a free-standing (101) film of 6 cation layers cut from polar orthorhombic (Pca21) ZrO2, polar axis c, bare by r2SCAN+rVV10 (remark: this method missed its lab check; it may have no barrier to the lower form; only metastable) -> change from the bulk in the spacing between cation layers 1 and 2 (counted from the polarization's positive face) -24.5 %, change from the bulk in the spacing between cation layers 2 and 3 (counted from the polarization's positive face) 11.8 %, change from the bulk in the spacing between cation layers 3 and 4 (counted from the polarization's positive face) -3.8 %, change from the bulk in the spacing between cation layers 4 and 5 (counted from the polarization's positive face) 6.5 %, change from the bulk in the spacing between cation layers 5 and 6 (counted from the polarization's positive face) -11.8 %
free-standing (001) slab of monoclinic (P21/c) Hf0.5Zr0.5O2 with 8 cation layers, ordered in alternate Hf and Zr planes, lattice relaxed in the film plane, areas from the initial cut, zero adsorbate coverage by r2SCAN+rVV10 (remark: this method missed its lab check) -> change from the bulk in the spacing between cation layers 1 and 2 (counted from the face with the higher vacuum level) 1.0 %, change from the bulk in the spacing between cation layers 2 and 3 (counted from the face with the higher vacuum level) 3.5 %, change from the bulk in the spacing between cation layers 3 and 4 (counted from the face with the higher vacuum level) 1.1 %, change from the bulk in the spacing between cation layers 4 and 5 (counted from the face with the higher vacuum level) 2.9 %, change from the bulk in the spacing between cation layers 5 and 6 (counted from the face with the higher vacuum level) 1.2 %, change from the bulk in the spacing between cation layers 6 and 7 (counted from the face with the higher vacuum level) 3.5 %
slab model of the orthorhombic Pca21 HfO2 (110) surface (free-standing, 4 cation layers), polar axis ∥ c, adsorbate-free by r2SCAN+rVV10 (remark: this method missed its lab check) -> change from the bulk in the spacing between cation layers 1 and 2 (counted from the surface, mean of both faces) -22.6 %, change from the bulk in the spacing between cation layers 2 and 3 (counted from the surface, mean of both faces) 15.3 %